With r2SCAN+rVV10, we obtain for C<sub>2</sub>H<sub>4</sub>/Cu<sub>2</sub>O(111), clean surface (coverage 0.81 per nm², intact) a distortion energy of the surface on adsorption of 0.34 eV, an adsorbate distortion energy of 0.16 eV, an interaction energy of adsorbate and substrate frozen in their adsorbed geometries of -1.95 eV, a nonlocal dispersion component of E<sub>ads</sub> of -0.24 eV, a change in zero-point energy upon adsorption of 0.06 eV and a highest-frequency harmonic mode of the adsorbate of 3203 1/cm.
With r2SCAN+rVV10, we obtain for HfCp(NMe2)3 adsorbed on a free monolayer of WS2 (coverage 0.72 per nm², intact) a distortion energy of the surface on adsorption of 0.00 eV, an adsorbate distortion energy of 0.06 eV, an interaction energy of adsorbate and substrate frozen in their adsorbed geometries of -0.79 eV and a nonlocal dispersion component of E<sub>ads</sub> of -0.64 eV.
Calculations on Ta(NMe2)5 adsorbed on amorphous HfO2 with 6.7 F per nm² (coverage 0.84 per nm², intact) with r2SCAN+rVV10 (remark: one small patch, and a learned potential made the glass; the surface is metastable, as it has a lower form; a bond of the surface opens) yield a distortion energy of the surface on adsorption of 1.72 eV, an adsorbate distortion energy of 1.78 eV, an interaction energy of adsorbate and substrate frozen in their adsorbed geometries of -5.32 eV and a nonlocal dispersion component of E<sub>ads</sub> of -1.05 eV.
With r2SCAN+rVV10, we obtain for EtOH adsorbed on Cu(100), with half a layer of Cl in fourfold hollows (c(2×2)) (coverage 0.99 per nm², intact) a distortion energy of the surface on adsorption of 0.01 eV, an adsorbate distortion energy of 0.00 eV, an interaction energy of adsorbate and substrate frozen in their adsorbed geometries of -0.30 eV and a nonlocal dispersion component of E<sub>ads</sub> of -0.19 eV.
With r2SCAN+rVV10, we obtain for AsH<sub>3</sub> adsorption on hydroxylated hexagonal La<sub>2</sub>O<sub>3</sub>(0001), OH coverage 10.0 nm⁻² (coverage 0.83 per nm², intact) (remark: one of several forms of this termination; the surface is metastable, as it has a lower form; a bond of the surface opens) a distortion energy of the surface on adsorption of 0.06 eV, an adsorbate distortion energy of 0.00 eV, an interaction energy of adsorbate and substrate frozen in their adsorbed geometries of -0.44 eV, a nonlocal dispersion component of E<sub>ads</sub> of -0.20 eV, a change in zero-point energy upon adsorption of 0.04 eV and a highest-frequency harmonic mode of the adsorbate of 2203 1/cm.
With r2SCAN+rVV10, we obtain for Ru(EtCp)2 adsorbed on bare MgO(100) (coverage 0.71 per nm², intact) a distortion energy of the surface on adsorption of 0.00 eV, an adsorbate distortion energy of 0.08 eV, an interaction energy of adsorbate and substrate frozen in their adsorbed geometries of -0.90 eV and a nonlocal dispersion component of E<sub>ads</sub> of -0.57 eV.
Calculations on acetic acid adsorbed on fluorinated α-Al2O3(0001), with 5.1 terminal F and 5.1 bridging F per nm² (coverage 0.73 per nm², intact) with r2SCAN+rVV10 (remark: a bond of the surface opens) yield a distortion energy of the surface on adsorption of 1.10 eV, an adsorbate distortion energy of 0.21 eV, an interaction energy of adsorbate and substrate frozen in their adsorbed geometries of -3.24 eV and a nonlocal dispersion component of E<sub>ads</sub> of -0.26 eV.
With r2SCAN+rVV10, we obtain for CF2 adsorbed on AlN(10-10), with one F on each top Al and one H on each top N (coverage 1.08 per nm², intact) (remark: at best metastable, as a reacted form is lower in r2SCAN+rVV10) a distortion energy of the surface on adsorption of 0.02 eV, an adsorbate distortion energy of 0.01 eV, an interaction energy of adsorbate and substrate frozen in their adsorbed geometries of -0.46 eV, a nonlocal dispersion component of E<sub>ads</sub> of -0.14 eV, a change in zero-point energy upon adsorption of 0.03 eV and a highest-frequency harmonic mode of the adsorbate of 1253 1/cm.
With r2SCAN+rVV10, we obtain for SiMe3(NHSiMe3) adsorbed on bare bixbyite Y2O3(111) (coverage 0.52 per nm², intact) a distortion energy of the surface on adsorption of 0.07 eV, an adsorbate distortion energy of 0.18 eV, an interaction energy of adsorbate and substrate frozen in their adsorbed geometries of -1.83 eV and a nonlocal dispersion component of E<sub>ads</sub> of -0.66 eV.
Calculations on Zr(NEtMe)4 adsorbed on hydroxylated wurtzite ZnO(0001), with 5.6 bridging OH per nm² (coverage 0.69 per nm², intact) with r2SCAN+rVV10 (remark: partly dissociated, with a bond stretched by over 18%; the slab has an unscreened polarization field; a bond of the surface opens) yield a distortion energy of the surface on adsorption of 1.82 eV, an adsorbate distortion energy of 2.49 eV, an interaction energy of adsorbate and substrate frozen in their adsorbed geometries of -7.11 eV and a nonlocal dispersion component of E<sub>ads</sub> of -1.08 eV.
With r2SCAN+rVV10, we obtain for SiMe3(NMe2) adsorbed on GaN(0001), with three F for every four top Ga atoms (coverage 0.95 per nm², intact) (remark: the slab has an unscreened polarization field; a bond of the surface opens) a distortion energy of the surface on adsorption of 1.88 eV, an adsorbate distortion energy of 0.84 eV, an interaction energy of adsorbate and substrate frozen in their adsorbed geometries of -4.79 eV and a nonlocal dispersion component of E<sub>ads</sub> of -0.69 eV.
Calculations on CO/ZrN(100), clean surface (coverage 0.73 per nm², intact) with r2SCAN+rVV10 (remark: the program warned about an electronic state) yield a distortion energy of the surface on adsorption of 0.59 eV, an adsorbate distortion energy of 0.31 eV, an interaction energy of adsorbate and substrate frozen in their adsorbed geometries of -2.17 eV, a nonlocal dispersion component of E<sub>ads</sub> of -0.15 eV, a change in zero-point energy upon adsorption of 0.05 eV and a highest-frequency harmonic mode of the adsorbate of 1633 1/cm.
Calculations on hydroxylated bixbyite In<sub>2</sub>O<sub>3</sub>(111) (3.4 bridging OH per nm²) with adsorbed TaCl<sub>5</sub> (coverage 0.56 per nm², intact) with r2SCAN+rVV10 (remark: a bond of the surface opens) yield a distortion energy of the surface on adsorption of 3.75 eV, an adsorbate distortion energy of 2.50 eV, an interaction energy of adsorbate and substrate frozen in their adsorbed geometries of -9.49 eV, a nonlocal dispersion component of E<sub>ads</sub> of -0.53 eV, a change in zero-point energy upon adsorption of 0.01 eV and a highest-frequency harmonic mode of the adsorbate of 381 1/cm.
With r2SCAN+rVV10, we obtain for SiMe3Cl adsorbed on bare diamond(100), with symmetric dimers (2×1) (coverage 0.99 per nm², intact) (remark: a lower magnetic state wasn't used; at best metastable, as a reacted form is lower in r2SCAN+rVV10) a distortion energy of the surface on adsorption of 0.00 eV, an adsorbate distortion energy of 0.00 eV, an interaction energy of adsorbate and substrate frozen in their adsorbed geometries of -0.46 eV and a nonlocal dispersion component of E<sub>ads</sub> of -0.36 eV.